Computed values

AgCuAl3 intermetallic (I4mm), (110) surface, film 5.9 angstroms in thickness / mBEEF / density of states within about 0.2 eV of the Fermi level 0.463 states/eV per atom
Ir2Rh intermetallic (P4/mmm), (110) surface, film 7.6 angstroms in thickness / SG4 / density of states within about 0.2 eV of the Fermi level 1.558 states/eV per atom
hafnium selenide (Hf3Se) (Cmcm) / HSE06 hybrid DFT / density of states within about 0.2 eV of the Fermi level 0.433 states/eV per atom
Sr4Cu2Al3 intermetallic (C2/m), (010) surface, film 6.0 angstroms in thickness / DFT-LDA / density of states within about 0.2 eV of the Fermi level 0.658 states/eV per atom